crystal	space group	functional	bulk modulus B0 [GPa]
Ta2Te3	P21/m	rVV10	39
Fe2CoNi2	R-3m	EAM (force field)	152